{"formula": "cubic ordered In0.25Al0.75As", "sg": "No. 215", "case": "Ru(i), ordered alloy", "xc": "DD-RSH-CAM", "remark": "a lower state may be missing; this method missed its lab check", "highest stable charge [e]": 2, "lowest stable charge [e]": 0.00}
{"formula": "B1 lead monosulfide", "case": "Hf(Pb)", "xc": "DD-RSH-CAM", "remark": "a further charge may be stable; this method missed its lab check", "highest stable charge [e]": 2, "lowest stable charge [e]": 0.00}
{"formula": "Aurivillius-phase SrBi2Ta2O9", "sg": "Cmc21", "case": "Si on Sr's site", "xc": "r²SCAN with HSE06 band edges", "remark": "a further charge may be stable", "highest stable charge [e]": 2, "lowest stable charge [e]": 0.00}
{"formula": "B-diniobium pentoxide", "case": "Sr(Nb)", "xc": "DFT-HSE06", "highest stable charge [e]": 3, "lowest stable charge [e]": -3}
{"formula": "tetragonal lead(II) titanate", "sg": "No. 99", "case": "Se(O), site 1b, first coordination shell 1 × Ti, average site–Ti distance 1.76 Å", "xc": "DD-RSH-CAM", "remark": "a further charge may be stable", "highest stable charge [e]": 6, "lowest stable charge [e]": 0.00}
{"formula": "tetragonal BaTiO3", "sg": "P4mm", "case": "Sc on Ti's site", "xc": "r²SCAN with HSE06 band edges", "remark": "the perfect host is probably unstable at 0 K; this method missed its lab check", "highest stable charge [e]": 1, "lowest stable charge [e]": -1}
{"formula": "Ga7AlAs8", "sg": "F-43m", "case": "Cr on Al's site, an ordered alloy", "xc": "r²SCAN with HSE06 band edges", "remark": "this method missed its lab check", "highest stable charge [e]": 1, "lowest stable charge [e]": -1}
{"formula": "zinc blende cadmium(II) telluride", "sg": "No. 216", "case": "Nb(Cd)", "xc": "DD-RSH-CAM", "remark": "a charge may not be stable", "highest stable charge [e]": 2}
{"formula": "monoclinic Al7 B1 N8", "sg": "No. 8", "case": "Si(N), chemically ordered alloy, host site 2a with 1 B/3 Al coordination, d_avg = 1.83 Å", "xc": "DD-RSH-CAM", "remark": "a further charge may be stable; this method missed its lab check", "highest stable charge [e]": 5, "lowest stable charge [e]": -1}
{"formula": "zinc-blende AlP", "sg": "F-43m", "case": "B on P's site", "xc": "DD-RSH-CAM", "highest stable charge [e]": 1}
{"formula": "tetragonal ordered Mg0.5Zn0.5Se", "sg": "No. 115", "case": "Ti(Zn), ordered alloy", "xc": "r²SCAN+rVV10 with HSE06 band edges", "remark": "this method missed its lab check", "highest stable charge [e]": 2, "lowest stable charge [e]": 0.00}
{"formula": "cubic ordered In0.25Al0.75P", "sg": "No. 215", "case": "Li(i), ordered alloy", "xc": "r²SCAN with HSE06 band edges", "remark": "a lower state may be missing", "highest stable charge [e]": 1, "lowest stable charge [e]": 0.00}
{"formula": "Zn4SeS3", "sg": "P-43m", "case": "H on Se's site, an ordered alloy", "xc": "r²SCAN with HSE06 band edges", "remark": "this method missed its lab check", "highest stable charge [e]": 1, "lowest stable charge [e]": -1}
{"formula": "tetragonal ordered AlSb0.5As0.5", "sg": "No. 115", "case": "Ta(i), ordered alloy", "xc": "DD-RSH-CAM", "remark": "a lower state may be missing; this method missed its lab check", "highest stable charge [e]": 2, "lowest stable charge [e]": 0.00}
{"formula": "orthorhombic silicon carbodiimide nitride", "sg": "No. 41", "case": "Y(C)", "xc": "r²SCAN with HSE06 band edges", "remark": "a further charge may be stable; this method missed its lab check", "highest stable charge [e]": 3, "lowest stable charge [e]": -1}
{"formula": "monoclinic Al3 N4 Y1", "sg": "No. 8", "case": "Pt(Y), ordered alloy", "xc": "DFT-HSE06", "highest stable charge [e]": 2}